Simulation summary

amorphous Ti0.50(Si,Ge)0.50 contact to Si0.5Ge0.5 with Ge replaced by Ga in the film (sample 17, site 10, neighbours: 8 Ti)
functional: r²SCAN (unrelaxed, k points: 4)
segregation energy relative to the bulk: 0.191 eV
electron injection barrier shift: -0.000567 eV

Σ5 (100) twist grain boundary in Mo (structure 2) with a vacancy at the tight site in a 2-fold supercell
functional: PET-MAD (a learned potential)
E_seg per defect: -1.57 eV
boundary energy γ: 2.48 J m⁻²
excess volume Vex: 0.232 angstrom

As in a void of the film (site 2, with 2 Ti and 6 Si as neighbours) at a contact of amorphous Ti0.33Si0.67 on Si, sample 3
functional: PET-MAD (a learned potential, unrelaxed)
segregation energy relative to the bulk: 1.18 eV

oxygen on Rh(111), after 100 L of O2 at 300 K
functional: kinetic Monte Carlo on PET-MAD (a learned potential)
oxygen coverage: 0.70 ML